Simulation summary

HSE06 on r2SCAN geometries run on amorphous-phase InGaZnO4, O atom (bonded to 2 In and 1 Ga; 3.15 Å from the defect) at an O vacancy holding one H (charge +1; as H on metal; the missing O was bonded to 1 In and 3 Zn; nearest metals Zn at 1.8 Å, Zn at 2.0 Å, In at 2.2 Å, Zn at 2.6 Å and Ga at 3.3 Å) (remark: such values missed their lab check; a learned potential made the glass) finished: ¹⁷O quadrupolar coupling constant C_Q = 5.86 MHz
r2SCAN+rVV10 run on bare TiN(100), Cl atom (in Cl2Hf; bonded to Hf, and to Ti of the surface; one of 2 alike) of the adsorbed product of the step HfCl3* → HfCl2* + Cl* (earlier: HfCl4 dissociates at its bond to Cl), coverage 0.86 per nm² (remark: the product may have lower forms) finished: Cl-Hf bond distance = 2.40 Å, d(Cl–Ti_surf) = 2.65 Å, perpendicular height above the outermost heavy atom of the adsorbate-free substrate = 2.6 Å
r2SCAN+rVV10 run on amorphous Ta2O5 with 4.7 OH/nm², reaction O-H* + HfCp2Cl2 → O-Hf(C5H5)2Cl* + HCl (HfCp2Cl2 = dichlorobis(cyclopentadienyl)hafnium), lateral cell area: 1.27 nm² (remark: this method missed its lab check on barriers; one patch of a glass that a learned potential made; the slab has a lower form) finished: reaction barrier from the adsorbed state = 0.69 eV, ETS relative to the separated reactants = -0.78 eV
DFT-PBEsol run on O_i defect in a TiN(001)/a-SiO2/TiN(001) capacitor stack with an added O areal density of 1.7 nm⁻², interface 2, 1.8 Å from the electrode's surface plane, 8.6×10¹³ /cm² (remark: one site in one model; only its sign was checked against measurements) finished: ΔΦe, positive for increasing effective work function = 0.12 eV
ωB97X-D3(BJ) run on gaseous Si2F6, name: hexafluorodisilane finished: partial charge per F atom (Hirshfeld) = -0.17 e, partial charge per Si atom (Hirshfeld) = 0.52 e
detailed balance with unit sticking on rev-vdW-DF2 run on adsorbed TaBr5 on Al-terminated Al3Ta(110) (remark: this method missed its lab check on binding energies) finished: log10 k_des (s⁻¹) at 200 °C = -6.8, log10 k_des (s⁻¹) at 300 °C = -2.7, log10 k_des (s⁻¹) at 400 °C = 0.3
DFT (LDA) run on wurtzite Al0.75Sc0.25N with Zn on 6.25% of the cation sites and compensating vacancies on 2.08% of the N sites, stress-free, one quasi-random Al33Sc12Zn3N47 cell finished: √(C33^D/ρ) = 8.71 km/s
r2SCAN+rVV10 run on clean W(110) surface, inhibitor layer of CF3COOH (bound by CF3COOH → C2OF3* + O* + ½ H2), lateral cell area: 1.48 nm² (remark: this method missed its lab check on layers' densities and losses; the first product reacted further) finished: saturation coverage, until sites run out or further molecules gain over 2.0 eV less than the first = 3.4 molecules per nm²